Simulation summary

| Compound | Space group | Theory | Remark | Result | measured |
|---|---|---|---|---|---|
| Cl1 H2 O2 Tm1 | P2$_1$/m | optB86b-vdW | 4f moments left out | magnetic moment per atom 0.00 Bohr magnetons per atom | - |
| NaCrV2O6 | C2/c | PBE | - | magnetic moment per atom 0.10 Bohr magnetons per atom | - |
| lithium copper germanide (Li$_2$CuGe) | F$\bar{4}$3m | PBE | - | magnetic moment per atom 0.00 Bohr magnetons per atom | - |
| potassium manganese oxide (KMn$_3$O$_6$) | Cm | r2SCAN | - | V/N 14.0 A^3/atom | - |
| Li3 O4 Sb1 | P2/c | r2SCAN | - | ρ$_{calc}$ 4.55 g/cm³; formation energy ΔE$_{cp}$ relative to the most competing phases -42 meV per atom; E$_{coh}$ 4.35 eV/atom | - |
| B1 H1 O2 | Cmc2$_1$ | r²SCAN+rVV10 | - | ρ$_{calc}$ 2.94 g/cm³; formation energy ΔE$_{cp}$ relative to the most competing phases 90 meV per atom; E$_{coh}$ 5.53 eV/atom | B1 H1 O2 (metaborite, P-43n): density = 2.49 g/cm³ (calculated from X-ray cell) |
| Br6 Cl1 Rb2 Ta1 | Fd$\bar{3}$m | r2SCAN | - | bulk modulus K 10 GPa | - |
| thallium magnesium fluoride (Tl$_2$MgF$_4$) | I4/mmm | PBE | - | magnetic moment per atom 0.00 Bohr magnetons per atom | - |
| Ge5 Sn1 Te3 | P3m1 | r²SCAN+rVV10 | - | formation energy 0.09 eV/atom | - |
| sodium mercury phosphide (Na$_4$HgP$_2$) | R$\bar{3}$m | PBE | - | formation energy -0.38 eV/atom | - |
| Ba4 N2 Se1 | Cmcm | HSE06 | - | computed E$_g$ 0.98 eV | - |
| Ti$_2$Ni$_5$Pt intermetallic | I4/mmm | PBE | - | computed E$_g$ 0.00 eV | - |